{"compound": "D03 LaMg₃", "method": "anisotropic Eliashberg theory in PBEsol", "T_c (aniso. Eliashberg) [K]": 0.0}
{"compound": "B₂TiV", "space_group": "Amm2, #38", "method": "r2SCAN", "intrinsic resistivity at 300 K [μΩ-cm]": 13.9}
{"compound": "CaPtGe", "space_group": "P-6m2", "method": "PBEsol", "ρ [g/cm3]": 8.39, "DOS at E_F [per eV per atom]": 0.47}
{"compound": "As₂Co₂Cs", "space_group": "I4/mmm, #139", "method": "r2SCAN", "phonon-limited resistivity at 300 K along the most conductive direction (r2SCAN) [μΩ-cm]": 15.36}
{"compound": "Pt₂RaSr", "space_group": "P6̄m2, #187", "method": "r2SCAN", "cell volume per atom [Å3/atom]": 30.0}
{"compound": "NdAuSb2", "space_group": "P4/nmm", "method": "r2SCAN+rVV10", "ρ [g/cm3]": 9.66, "energy above the lowest-energy combination of other phases [meV atom⁻¹]": 37, "DOS at E_F [per eV per atom]": 0.26}
{"compound": "HgInGaSe2", "space_group": "Pmn21", "method": "r2SCAN+rVV10", "formation energy [eV/atom]": -0.47}
{"compound": "ordered Hf₀.₅Zr₀.₅", "space_group": "P4/mmm, #123", "method": "r2SCAN", "total magnetic moment per atom [Bohr magnetons per atom]": 0.00}
{"compound": "Cl₄Cs₂SeZr", "space_group": "P4mm, #99", "method": "r2SCAN", "static dielectric constant ε_0": 17.1}
{"compound": "LaCo2H6", "space_group": "Cmmm", "method": "r2SCAN", "cell volume per atom [Å3/atom]": 8.5}
{"compound": "barium orthotitanate", "space_group": "Cmcm, #63", "method": "HSE06", "computed E_g (direct) [eV]": 3.84}
{"compound": "CaP₂Ru₂", "space_group": "I4/mmm, #139", "method": "PBEsol", "full-QHA α_V/3 at 300 K (PBEsol) [10⁻⁶/K]": 12.6, "magnitude ratio of negative to positive mode contributions to the CTE at 300 K (PBEsol) [%]": 0.0}